Simulation summary

| compound | space group | measured | method | formation energy from the elements [eV/atom] |
|---|---|---|---|---|
| HgPdF4 | I4/mcm | - | r2SCAN+rVV10 | -1.52 |
| MgAl2S4 | R-3m | - | DFT (PBE) | -1.18 |
| Li2Al | Cmcm | - | DFT (PBE) | -0.17 |
| MgIn2Te4 | I-42m | - | r2SCAN+rVV10 | -0.50 |
| CsRaI3 | Cmcm | - | r2SCAN+rVV10 | -1.90 |
| hexagonal CoS | - | formation enthalpy -19.8 kcal/mol (β, 298 K) | r2SCAN meta-GGA | -0.37 |
| LaAu2Sn | R-3m | - | r2SCAN meta-GGA | -0.77 |
| K3CoO2 | P42/mnm | - | DFT (PBE) | -1.05 |